Crystal, Space group, Functional, K0 [GPa], lab value
MnAu₄, I4/m, r2SCAN, 142, -
P₄S₃, Pnma, r2SCAN+rVV10, 11, "P4S3 (α, Pnma): bulk modulus 5.9 GPa (298 K, isothermal)"
InSb₂Se₃, P-3m1, r2SCAN+rVV10, 32, -
Fe2Co3Si, Cmmm, r2SCAN, 209, -